Q: What does r2SCAN give for an unsupported 1.04-nm-thick nanosheet with (100) faces, made of RuAl [Pm-3m, cubic] (7 atomic planes, Al termination on each side, ordered N adsorption on the top surface at 5.6 atoms nm⁻²)?
A: The separation of atomic planes 1 and 2 from the top after relaxation is 1.269 Å, the separation of atomic planes 2 and 3 from the top after relaxation is 1.592 Å and the separation of atomic planes 3 and 4 from the top after relaxation is 1.431 Å.

Q: What does r2SCAN give for a Ga atom (bonded to 4 O; 3.69 Å from the defect) at an O vacancy (charge 0; the missing O was bonded to 2 Ga and 1 Zn; nearest metals Ga at 1.5 Å, Ga at 1.6 Å, Zn at 1.9 Å, Zn at 3.1 Å and Ga at 3.7 Å) in amorphous InGaZnO4 with a low mass density of 5.24 g cm⁻³ (remark: such values missed their lab check; a learned potential made the glass)?
A: The C_Q(⁷¹Ga) is -12.5 MHz and the ηQ is 0.51.

Task: estimate the harmonic transition-state theory on optB88-vdW//rev-vdW-DF2 result for CH2CNHCH2* → CH2CNHCH* + H* on Ru(0001) (remark: the same calculation in rev-vdW-DF2 missed its lab check on barriers).
Answer: log10 of the rate constant of the forward reaction in s⁻¹ at 200 °C 8.2, log10 of the rate constant of the forward reaction in s⁻¹ at 300 °C 9.1, log10 of the rate constant of the forward reaction in s⁻¹ at 400 °C 9.7 and base-10 logarithm of the per-site reverse rate constant in s⁻¹ at 300 °C and unit coverages 7.6

Q: What does harmonic transition-state theory on rev-vdW-DF2 give for the reaction Rh(CH2CHCH2)* + O* → Rh* + CH2CHCH2O* on Rh(111) (remark: this method missed its lab check on barriers; the saddle is only one stage's, and another may be higher; DFT didn't follow the whole path)?
A: The log10 k_fwd (s⁻¹ per site, unit coverages) at 200 °C is -5.3, the log10 k_fwd (s⁻¹ per site, unit coverages) at 300 °C is -2.3, the log10 k_fwd (s⁻¹ per site, unit coverages) at 400 °C is -0.2 and the base-10 logarithm of the per-site reverse rate constant in s⁻¹ at 300 °C and unit coverages is 6.5.

Task: estimate the r2SCAN-D4//ωB97X-D3(BJ) result for the gas-phase ion-pair formation e⁻ + HfCpF → HfF⁺ + Cp⁻ + e⁻ (remark: not checked against measurements).
Answer: thermodynamic threshold energy at 0 K 9.71 eV

Q: What does scalar-relativistic Hartree-Fock give for an isolated pair of neutral Si and Y atoms (lowest electronic state found, relative to the separate atoms) (remark: not checked against measurements)?
A: The pair interaction energy at an interatomic distance of 0.2 Å is 10189.0 eV, the pair interaction energy at an interatomic distance of 0.25 Å is 6273.7 eV, the pair interaction energy at an interatomic distance of 0.3 Å is 4087.3 eV, the pair interaction energy at an interatomic distance of 0.35 Å is 2811.4 eV, the pair interaction energy at an interatomic distance of 0.4 Å is 2026.4 eV and the pair interaction energy at an interatomic distance of 0.45 Å is 1501.4 eV.

Task: estimate the transition-state theory on optB88-vdW//r2SCAN+rVV10 result for the reaction O-H* + MoF6 → O-MoF5* + HF at a full inhibitor layer of butylphosphonic acid (bound by BuPO3H2 + OH* → PC4H10O3* + H2O; 3.4 per nm²) on amorphous SiO2 with 4.1 OH per nm² (1.45 nm² cell, gas at 10 Pa) (remark: not checked against measurements; one patch of a glass that a learned potential made; the slab has a lower form; with estimated vibrations).
Answer: log10 of the site-normalized net reaction rate in s⁻¹ at 250 °C, with competing channels neglected -18.1, log10 of the site-normalized net reaction rate in s⁻¹ at 400 °C, with competing channels neglected -13.8 and log10 of the site-normalized net reaction rate in s⁻¹ at 550 °C, with competing channels neglected -11.1

Task: estimate the HSE06 on r2SCAN+rVV10 geometries result for HfO2 (polar orthorhombic, Pca2_1) co-doped with Al on 6.25% and Ce on 3.12% of cation sites, with charge-compensating vacancies on 1.56% of the O sublattice (relaxed lattice parameters and positions (zero stress), one Hf29Al2CeO63 SQS, no configurational averaging) (remark: not checked against measurements).
Answer: computed electronic band gap (counting any defect levels) 3.47 eV

Task: estimate the PBEsol on r2SCAN geometries result for Mn on Al's site at the antiphase boundary on (110) in AlAs [F-43m] (after sliding sideways from the ideal structure, charge -1) (remark: not checked against measurements; the reference site may not be converged).
Answer: E_seg at the site nearest the fault plane, negative for binding 0.291 eV and E_seg at the most stable site near the fault, negative for binding -0.097 eV

Q: What does scalar-relativistic r2SCAN give for an isolated pair of neutral Tl and Pb atoms (lowest electronic state found, spin-unrestricted)?
A: The ⟨S^2⟩ at 1.6 Å separation is 0.75, the ⟨S^2⟩ at 1.8 Å separation is 0.75, the ⟨S^2⟩ at 2 Å separation is 0.75, the ⟨S^2⟩ at 2.2 Å separation is 3.76, the ⟨S^2⟩ at 2.4 Å separation is 3.76 and the ⟨S^2⟩ at 2.6 Å separation is 3.76.

Q: What does detailed balance with unit sticking on optB88-vdW//rev-vdW-DF2 give for adsorbed HI on Mo(321) (remark: the same calculation in rev-vdW-DF2 missed its lab check on binding energies)?
A: The log10(k_des/s⁻¹) at 200 °C is 5.3, the log10(k_des/s⁻¹) at 300 °C is 7.0 and the log10(k_des/s⁻¹) at 400 °C is 8.1.

Q: What does HSE06 on r2SCAN geometries give for the (111)-plane intrinsic stacking fault in a random In0.25Ga0.75P solid solution with the zinc blende structure (without solute segregation) (remark: the same calculation in r2SCAN missed its lab check)?
A: The fault energy is 30.0 mJ/m².

Task: estimate the ωB97M-V//r2SCAN+rVV10 result for the reaction Ge2H6 → Ge2H5* + H* (with the H going to the surface's N, opening one of the surface's Si-N bonds) on amorphous Si3N4 with 4.3 NH2 and 4.3 NH per nm² (1.16 nm² cell) (remark: r2SCAN+rVV10 missed its lab check on barriers; its edge-sharing tetrahedra may be unusually reactive; one patch of a glass that a learned potential made; the slab has a lower form).
Answer: activation barrier from the adsorbed state 1.08 eV and saddle-point energy relative to the isolated reactants 0.51 eV

Q: What does ωB97M-V//ωB97X-D3(BJ) give for the unimolecular decomposition GeHF3⁻ → H⁻ + GeF3 in vacuum (remark: not checked against measurements)?
A: The ΔE of dissociation at 0 K is 3.46 eV.

Task: estimate the r2SCAN result for an In atom (with a share of the trapped electrons; neighbours O at 2.14, 2.23, 2.23 and 2.54 Å; nearest metal Ga at 2.80 Å; 1.75 Å from the defect) at an O vacancy holding one H (charge -1; as H on metal; the missing O was bonded to 2 In and 1 Ga; nearest metals Ga at 1.5 Å, In at 1.7 Å, In at 2.3 Å, Ga at 3.8 Å and In at 3.9 Å) in amorphous In-Ga-Zn-O (In:Ga:Zn = 2:1:1) (remark: such values missed their lab check, which had only other elements; a learned potential made the glass; metals trap two of the electrons, and in HSE06 such forms are almost never as stable as charge +1).
Answer: quadrupole coupling constant C_Q of ¹¹⁵In -367 MHz and ηQ 0.32

Task: estimate the PBEsol ΔSCF on r2SCAN+rVV10 geometries result for an N atom (bonded to 2 N, and to Al of the surface) of intact adsorbed benzotriazole on bare α-Al2O3(0001) (coverage 0.73 per nm²) (remark: not checked against measurements).
Answer: core-level N 1s binding-energy shift (relative to N bonded to 2 N in gaseous benzotriazole) 0.16 eV